Simulation summary

EtSH adsorbed on amorphous SiO2 with 4.1 Si-CH3 per nm² (molecular adsorption, coverage 0.69 nm⁻²) was studied in r²SCAN+rVV10 in VASP (remark: not checked against measurements; one small patch, and a learned potential made the glass), where its adsorption energy, negative when adsorption is favourable equals -0.52 eV.
HNMe2 adsorbed on bare α-Al2O3(0001) (coverage 0.73 per nm², intact) was studied in RPBE-D3//r²SCAN+rVV10, where its adsorption energy, negative when adsorption is favourable equals -1.97 eV.
Within ωB97M-V//r²SCAN+rVV10, Cl2 adsorbed on bare monoclinic HfO2(-111) (coverage 0.76 per nm², intact) (remark: not checked against measurements; at best metastable, as a reacted form is lower in r2SCAN+rVV10) is found to have an adsorption energy, negative when adsorption is favourable of -0.51 eV.
Within HSE06-D3//r²SCAN+rVV10, SF6 on the fully Si–CH3 terminated Si(111) surface (molecular adsorption, coverage 0.87 nm⁻²) (remark: not checked against measurements) is found to have an adsorption energy, negative when adsorption is favourable of -0.16 eV.